## GaN, As at the N position adjacent to Li at the Ga position, charge -1, spin 1/2, about C3v symmetry, nucleus: Ga with 4 N at 1.89 to 1.97 Å, 3.57 Å from the atom with the most spin, mean of 6 alike
PBEsol on HSE06 geometries results
quadrupole coupling eQVzz/h of ⁶⁹Ga: -18.9 MHz
net spin on the atom (in its Voronoi cell): -0.001 electrons

## beta-Ga2O3 (C2/m), As on Ga's site, charge +1, spin 1/2, on the Ga site with 4 O at a mean 1.84 Å, about Cs symmetry, nucleus: Ga with 4 O at 1.83 to 1.86 Å, 5.89 Å from the atom with the most spin
PBEsol on HSE06 geometries results
remark: this charge is never the stable one
quadrupole coupling eQVzz/h of ⁶⁹Ga: 14.2 MHz
net spin on the atom (in its Voronoi cell): 0.004 electrons